Computed values

Calculations on a neutral N vacancy (next to 3 Ge and 1 Hf) in HfGe5N8 (R-3m) (28-atom cell, from the pure elements) with DFT (PBEsol) yield a formation enthalpy of 1.46 eV.
Calculations on Vac$_\text{N}^{×}$ (site 4 of 4) in Y$_{2}$InAlN$_{4}$ (yttrium indium aluminum nitride) (Pm, No. 6) (32-atom cell, μ$_{i}$ = μ$_{i}$(pure element)) with DFT (PBEsol) yield a formation enthalpy of 2.13 eV.
Calculations on a neutral S vacancy (next to 3 Cd and 1 Mg) in MgCd6ZnS8 (P-42m) (32-atom cell, from the pure elements) with BEEF-vdW yield a formation enthalpy of 2.77 eV.
With r2SCAN+rVV10, we obtain for Al$_\text{i}^{×}$ in Ba$_{3}$AlSn$_{2}$O$_{9}$ (barium aluminum tin oxide) (P$\bar{3}$m1, No. 164) (30-atom cell, μ$_{i}$ = μ$_{i}$(pure element)) a formation enthalpy of -2.49 eV.
Calculations on H$_\text{i}^{×}$ in Ge2 O8 Sc1 Ta1 (I$\bar{4}$m2, No. 119) (24-atom cell, μ$_{i}$ = μ$_{i}$(pure element)) with DFT (r2SCAN) yield a formation enthalpy of 1.88 eV.
Calculations on Cu$_\text{i}^{×}$ in phosphorus (P) (Amm2, No. 38) (24-atom cell, μ$_{i}$ = μ$_{i}$(pure element)) with DFT (LDA) (remark: doubtful: it includes the strain energy of another functional's geometry) yield a formation enthalpy of -0.06 eV.
Calculations on a neutral Rh vacancy (13-fold site) in Rh3Al (P4/mbm) (32-atom cell, Al-rich) with optPBE-vdW (remark: doubtful: it includes the strain energy of another functional's geometry) yield a formation enthalpy of 0.98 eV.
Calculations on Vac$_\text{Mg}^{×}$ (site 2 of 2) in Mg$_{2}$Cd$_{4}$HgSe$_{7}$ (magnesium cadmium mercury selenide) (R3m, No. 160) (42-atom cell, μ$_{i}$ = μ$_{i}$(pure element)) with DFT (r2SCAN) yield a formation enthalpy of 5.53 eV.
Calculations on Se$_\text{i}^{×}$ in S1 Sb4 Se1 Te4 (R3m, No. 160) (40-atom cell, μ$_{i}$ = μ$_{i}$(pure element)) with r2SCAN+D4 (remark: doubtful: it includes the strain energy of another functional's geometry) yield a formation enthalpy of 2.10 eV.
Calculations on a neutral B interstitial in Zr5CN4 (Immm) (30-atom cell, from the pure elements) with MS-PBEl (remark: doubtful: it includes the strain energy of another functional's geometry) yield a formation enthalpy of 4.07 eV.
Calculations on La$_\text{i}^{×}$ in SrLaCoH$_{6}$ (strontium lanthanum cobalt hydride) (F$\bar{4}$3m, No. 216) (36-atom cell, μ$_{i}$ = μ$_{i}$(pure element)) with DFT (PBEsol) yield a formation enthalpy of 4.05 eV.
With DFT (PBEsol), we obtain for Va$_\text{Co}^{×}$ in Hf-V-Co compound Hf$_{2}$V$_{3}$Co (R$\bar{3}$m, No. 166) (24-atom cell, μ$_{i}$ = μ$_{i}$(pure element)) a formation enthalpy of 3.90 eV.
With DFT (LDA), we obtain for a neutral Sn-on-Pt antisite in PtSnS (Pca21) (24-atom cell, from the pure elements) (remark: doubtful: it includes the strain energy of another functional's geometry) a formation enthalpy of 2.10 eV.
Calculations on Cr$_\text{i}^{×}$ in Cr-Au compound CrAu$_{3}$ (I4/mmm, No. 139) (32-atom simulation cell, Cr-rich chemical potentials) with N12 (remark: doubtful: it includes the strain energy of another functional's geometry) yield a formation enthalpy of 2.61 eV.
Calculations on H$_\text{i}^{×}$ in Hf$_{3}$Zr$_{4}$N$_{7}$ (hafnium zirconium nitride) (C2/m, No. 12) (42-atom cell, μ$_{i}$ = μ$_{i}$(pure element)) with MACE-MPA-0 (machine-learned potential) yield a formation enthalpy of 0.84 eV.
Calculations on Ga$_\text{Zn}^{×}$ in BaZn$_{2}$GaP (barium zinc gallium phosphide) (I4mm, No. 107) (25-atom cell, μ$_{i}$ = μ$_{i}$(pure element)) with hybrid DFT (HSE06) (remark: doubtful: it includes the strain energy of another functional's geometry) yield a formation enthalpy of 0.21 eV.
Calculations on Vac$_\text{P}^{×}$ (next to 3 Fe and 6 Mn) in Fe2P-type MnFeP (27-atom cell, μ$_{i}$ = μ$_{i}$(pure element)) with vdW-DF-C09 (remark: doubtful: it includes the strain energy of another functional's geometry) yield a formation enthalpy of 3.83 eV.
With DFT (PBEsol), we obtain for W$_\text{Nb}^{×}$ in Nb-W compound NbW$_{2}$ (P$\bar{3}$m1, No. 164) (36-atom simulation cell, Nb-rich chemical potentials) a formation enthalpy of 0.18 eV.
With DFT (LDA), we obtain for a neutral Mo-on-Hf antisite in HfMoFe4 (F-43m) (24-atom cell, from the pure elements) (remark: doubtful: it includes the strain energy of another functional's geometry) a formation enthalpy of 0.81 eV.
Calculations on a neutral Cu-on-Sb antisite (site 3 of 3) in Sr2AgCu3Sb4 (P-4m2) (40-atom cell, from the pure elements) with hybrid DFT (HSE06) (remark: doubtful: it includes the strain energy of another functional's geometry) yield a formation enthalpy of 1.82 eV.
With hybrid DFT (HSE06), we obtain for Ag$_\text{S}^{×}$ (6-fold site) in Ag$_{3}$GaBi$_{3}$S$_{8}$ (silver gallium bismuth sulfide) (R$\bar{3}$m, No. 166) (30-atom cell, μ$_{i}$ = μ$_{i}$(pure element)) (remark: doubtful: it includes the strain energy of another functional's geometry) a formation enthalpy of 1.02 eV.
Calculations on Vac$_\text{O}^{×}$ (site 1 of 5) in Zr$_{2}$O (zirconium oxide) (P312, No. 149) (36-atom simulation cell, Zr-rich chemical potentials) with vdW-DF3-opt1 (remark: doubtful: it includes the strain energy of another functional's geometry) yield a formation enthalpy of -0.27 eV.
Calculations on Vac$_\text{Se}^{×}$ (site 2 of 2) in S5 Se3 Zn8 (Pmm2, No. 25) (32-atom cell, μ$_{i}$ = μ$_{i}$(pure element)) with hybrid DFT (HSE06) yield a formation enthalpy of 3.71 eV.
Calculations on a neutral Cr vacancy (site 2 of 2) in Cr2NbMoN4 (P3m1) (32-atom cell, from the pure elements) with r2SCAN+rVV10 (remark: doubtful: the cells may be in different spin or electronic states, so their differences needn't come from the stated change) yield a formation enthalpy of -1.26 eV.